Calculations on a (101)-oriented KSn2Cl5 surface in I4/mcm (terminated by a half-occupied layer of Cl, with Cl and Sn beneath, from the bulk band edges) with r2SCAN+rVV10 yield an electron affinity of 3.39 eV.
With r2SCAN meta-GGA, we obtain for the (001) surface of CsVO2(SeO3) in P21 (ending in O over Se and Cs, from the bulk band edges) an electron affinity of 3.09 eV.